OH-terminated m-HfO$_{2}$(-111) (terminal OH: 2.3 nm⁻², bridging OH: 2.3 nm⁻²), O atom (in C5H9O2; bonded to C, and to Hf of the surface; one of 2 alike) of reacted tBuCOOH (split into C5H9O2 (on Hf) and H (on O)), surface concentration Γ = 0.76 nm⁻²; HSE06 ΔSCF on r²SCAN+rVV10 geometries (remark: not checked against measurements; other products may be lower); core-level O 1s binding-energy shift (relative to O bonded to C in gaseous tBuCOOH): -0.77 eV
amorphous In-Ga-Zn oxide (In:Ga:Zn = 10:1:1), O atom (of a hydroxyl; neighbours In at 2.07 Å (which has 6 O), In at 2.26 Å (6 O); H at 0.984 Å; 0.98 Å from the defect) at interstitial H (charge +1; as a hydroxyl; nearest metals Ga at 2.4 Å, In at 2.6 Å, In at 2.9 Å, In at 3.1 Å and In at 3.3 Å); LAK ΔSCF on r²SCAN geometries (remark: a learned potential made the glass; includes a lasting rearrangement of the glass; without the cell's charged background, about 0.2 eV higher per unit of positive charge); O 1s XPS binding energy shift vs. the mean over O atoms in the defect-free film: 1.35 eV
monoclinic ZrO$_{2}$, N$_{O}$, charge -1, on the O site with 4 Zr at 2.15 to 2.27 Å, atom: O with 3 Zr at 2.05 to 2.14 Å, 4.3 Å from the defect; HSE06 ΔSCF on r²SCAN geometries (remark: such values missed their lab check); O 1s core-level shift relative to the same site in the perfect crystal: -0.33 eV; O 1s BE shift referenced to the mean over O sites in the pristine host: -0.58 eV
HfZrO$_{4}$ [No. 7], nearest-neighbor Al$_{Hf}$–V$_{O}$ pair, polar orthorhombic phase, Hf and Zr in alternate (001) planes, charge +1, on the O site with 2 Hf at 2.04 to 2.13 Å and 1 Zr at 2.17 Å, atom: O with 1 Al at 1.90 Å, 1 Hf at 2.10 Å and 1 Zr at 2.23 Å, 1.9 Å from the defect; HSE06 ΔSCF on r²SCAN geometries (remark: such values missed their lab check); O 1s core-level shift relative to the same site in the perfect crystal: 0.41 eV; O 1s BE shift referenced to the mean over O sites in the pristine host: 0.17 eV